Simulation summary

tetragonal Ba₂ZnN₂ (space group I4/mmm, #139) | r2SCAN+rVV10 | ρ 5.52 g/cm3 | E_hull (compound itself excluded from the hull) -68 meV atom⁻¹ | cohesive energy 3.81 eV per atom
hexagonal Ti₄SnN₃ (space group P6₃/mmc, #194) | r²SCAN | ρ 6.19 g/cm3 | E_hull (compound itself excluded from the hull) 21 meV atom⁻¹ | cohesive energy 6.09 eV per atom | N(E_F) 0.50 per eV per atom